Calculated properties

- baddeleyite-type titanium dioxide(001) slab, 4.9 Å thick layer: PBEsol (remark: doubtful: the cells may differ in a second way, such as a distortion that only some of them made, so their differences needn't come from the stated change) calculated VBM–CBM gap 2.80 eV; vs measured: bulk TiO2 (phase not stated): band gap = 3.2 eV
- K2PO3F (Pnma), neutral K vacancy (7-fold site), 28-atom cell, from the pure elements: PBEsol (remark: doubtful) E<sub>f</sub> 5.02 eV
- Cs2RbTaO8 (I-42m): MACE-MPA-0 (machine-learned potential) cell volume per atom 19.5 Å^3/atom
- Ga<sub>5</sub>AlPN<sub>5</sub> (Cm): PBEsol+D3 (remark: doubtful: it includes the strain energy of another functional's geometry) formation energy referenced to the Cm phases of Ga<sub>5</sub>AlN<sub>6</sub> and Ga<sub>5</sub>AlP<sub>6</sub> 131.8 meV per atom
- CsAgF3 perovskite (I4/mcm), Cl substituting for F (6-fold site), 4.17% Cl: PBE DOS near E<sub>F</sub> (about ±0.4 eV) 0.235 states/eV per atom
- CaPdAuSi<sub>2</sub> (F222): PBE DOS near E<sub>F</sub> (about ±0.4 eV) 0.416 states/eV per atom
- Fe<sub>3</sub>Pt<sub>3</sub>SbAs<sub>2</sub> (P-62m): r²SCAN (remark: doubtful: it includes the strain energy of another functional's geometry) formation energy referenced to the P-62m phases of FePtAs and FePtSb 1.030 meV per atom
- WSSe (P-3m1), two-dimensional structure, number of layers: 4: PW91 ionisation energy 5.08 eV
- orthorhombic BaF2 (Pnma): SevenNet-0 (machine-learned potential) formation energy from the elements -3.83 eV atom⁻¹; vs measured: BaF2 (Fm-3m): formation enthalpy = -286.9 kcal/mol (single crystal, 298 K)
- ordered Ta<sub>0.75</sub>Nb<sub>0.25</sub>P (C2): PBE (remark: doubtful: it includes the strain energy of another functional's geometry) formation energy from the elements -1.00 eV atom⁻¹
- ordered AlAs<sub>0.5</sub>P<sub>0.5</sub> (P3m1), Zn atom occupying an Al lattice site (site 5 of 6), substituted fraction x = 1/18: LDA unit cell dimension a 3.907 Å, unit cell dimension c 19.27 Å, mean distance between the dopant and its 4 nearest neighbours 2.401 Å, change in average atomic volume -0.320 %
- ZrSeTe (P3m1), neutral Te vacancy, 27-atom cell, from the pure elements: revTPSS (remark: doubtful: it includes the strain energy of another functional's geometry) E<sub>f</sub> 2.41 eV
- Bi<sub>2</sub>Sb<sub>4</sub>Se<sub>3</sub>Te<sub>6</sub>, two-dimensional structure: PBE unit cell dimension a 4.256 Å, lattice constant b 22.16 Å, geometric thickness (center to center of the outermost atoms) 7.235 Å
- CoNi2Cu2 (I4/mmm), (110) surface, 7.0 Å film: optB88-vdW WF 4.73 eV
- Pt<sub>4</sub>AlTlP<sub>3</sub>I<sub>3</sub> (P3m1): r²SCAN (remark: doubtful: it includes the strain energy of another functional's geometry) formation energy referenced to the P3m1 phases of Pt<sub>4</sub>Tl<sub>2</sub>P<sub>3</sub>I<sub>3</sub> and Pt<sub>4</sub>Al<sub>2</sub>P<sub>3</sub>I<sub>3</sub> 40.08 meV per atom
- fct CoPt(110) slab, 11.3 Å thick layer: PBEsol net magnetization 1.15 μB per atom
- ordered Sc<sub>0.5</sub>Al<sub>0.5</sub>N (R-3m), neutral Sc vacancy, periodic cell with 28 atoms: PBE (remark: doubtful: the moment doesn't fit the electron count, so bands are partly filled on this k-mesh) calculated max. energy gap near E<sub>F</sub> 1.188 eV, calculated HOMO-LUMO energy gap ΔE<sub>HL</sub> 0.000 eV
- InGa<sub>2</sub>Al<sub>3</sub>Te<sub>6</sub>, two-dimensional structure: HSEsol (remark: doubtful) electron affinity (EA) 3.22 eV
- ordered Si<sub>0.5</sub>Ge<sub>0.5</sub> (P-6m2), Sb atom occupying a Ge lattice site, +0.8% biaxial strain in the (0001) plane, 1/18 doping: PBE (remark: doubtful: it includes the strain energy of another functional's geometry) ΔE<sub>sub</sub> 0.96 eV
- TiCrN<sub>2</sub> (P-6): PET-OMat-S (machine-learned potential) Voigt–Reuss–Hill shear modulus 117.3 GPa, modulus of elasticity (Hill average) 302.1 GPa, elastic modulus C<sub>11</sub> 403.2 GPa, elastic modulus C<sub>12</sub> 212.1 GPa, elastic modulus C<sub>13</sub> 102.7 GPa, elastic modulus C<sub>33</sub> 493.8 GPa
- YTaO4 (P21), (100) surface, 5.1 Å film: PBE ionisation energy 6.88 eV
- Pt<sub>3</sub>PdGeSi<sub>3</sub> (Pm), Ga atom occupying a Si lattice site (next to 2 Ge, 1 Pd and 5 Pt), dopant: Ga, 8.33%: PBEsol DOS near E<sub>F</sub> (about ±0.4 eV) 0.251 states/eV per atom
- ordered Hf<sub>0.5</sub>Ti<sub>0.5</sub>Mo<sub>0.5</sub>W<sub>0.5</sub>O<sub>4</sub> (Pmmm): PET-OMat-S (machine-learned potential) (remark: doubtful: it relaxed to a cell whose proportions differ from the given one's by over 8%) cell volume per atom 12.0 Å^3/atom
- ordered MoSe<sub>0.25</sub>S<sub>0.75</sub>Te, neutral Mo vacancy (next to 2 S, 1 Se and 3 Te) in a sheet, periodic cell with 36 atoms: PBEsol (remark: doubtful: the moment doesn't fit the electron count, so bands are partly filled on this k-mesh) net spin magnetisation per cell 1.161 μ_B, max. atomic spin moment m<sub>s</sub> 0.166 μ_B